Q: What does DFT-HSE06 give for NaAgF2(1 0 0) in C2/m (8.2 Å film)?
A: The electron affinity is 3.10 eV.

Q: What does DFT-r2SCAN give for a Br dopant on a Te site (site 1 of 3) in VPd3Te8 in C2/m (1 in 24) (remark: not the ground state)?
A: The density of states within about 0.4 eV of the Fermi level is 0.507 states/eV per atom, the spin polarisation near the Fermi level is 22.82 %, the net spin moment of the cell is 6.282 μB and the largest spin moment on one atom is 2.150 μB.

Task: estimate the HSEsol+SOC result for neutral interstitial O in TaNb3C2N2 in P-6m2 (32-atom cell).
Answer: density of states within about 0.4 eV of the Fermi level 0.260 states/eV per atom

Task: estimate the DFT-r2SCAN result for Ni5AgIn9 in P31m.
Answer: lattice constant a 7.670 Å and lattice constant c 5.386 Å

Task: estimate the HISS result for a Mg dopant on a Zn site in La2PdZn in P21/m (1 in 8).
Answer: density of states within about 0.4 eV of the Fermi level 0.702 states/eV per atom

Task: estimate the DFT-PBEsol result for a neutral C interstitial in Au6InSn3 in Cmc21 (40-atom cell).
Answer: largest shift of a host atom 0.755 Å

Task: estimate the r²SCAN+rVV10 result for a neutral Al vacancy (next to 4 Ag and 8 Al) in Ag3Al5 in P2/m (32-atom cell, Ag-rich).
Answer: formation energy 0.74 eV

Task: estimate the DFT-r2SCAN result for a neutral V-on-Fe antisite in wolframite-type FeVO4 in P2/c (24-atom cell) (remark: not the ground state; doubtful: the moment doesn't fit the electron count, so bands are partly filled on this k-mesh).
Answer: net spin moment of the cell 15.89 μB and largest spin moment on one atom 3.904 μB

Task: estimate the DFT-HSE06 result for Co3PtPd2(1 0 0) in C2/m (5.5 Å film) (remark: doubtful: the cells may be in different spin or electronic states, so their differences needn't come from the stated change).
Answer: density of states within about 0.2 eV of the Fermi level 0.309 states/eV per atom, spin polarisation near the Fermi level -20.25 % and largest spin moment on one atom 2.396 μB

Task: estimate the DFT-HSE06 result for the (001) surface of CaCoGa4 in Pmma (20.3 Å film).
Answer: calculated band gap 0.00 eV

Q: What does optPBE-vdW give for a neutral Ge interstitial in Ge5Si2C in Cmm2 (32-atom cell)?
A: The density of states within about 0.4 eV of the Fermi level is 0.224 states/eV per atom.

Q: What does DFT-PBEsol give for a (100)-oriented slab of VGeSb (about 7 Å thick (on the ordered crystal's own axes), with Nb for the outermost V)?
A: The work function is 4.32 eV.

Task: estimate the DFT-r2SCAN result for PdCuZnAl(1 1 0) in P4mm (10.7 Å film).
Answer: calculated band gap 0.00 eV

Task: estimate the DFT-PBEsol result for a Te dopant on a S site (site 4 of 4) in weissbergite (TlSbS2) (1 in 16).
Answer: substitution energy 0.52 eV

Q: What does DFT-r2SCAN give for ScRuNiSi2(1 0 0) in I-4m2 (9.6 Å film)?
A: The work function is 4.55 eV.

Task: estimate the HSE12s result for Y5Pd4In(1 1 0) in P4/mmm (9.9 Å film) (remark: doubtful: it includes the strain energy of another functional's geometry).
Answer: surface energy 1.05 J/m2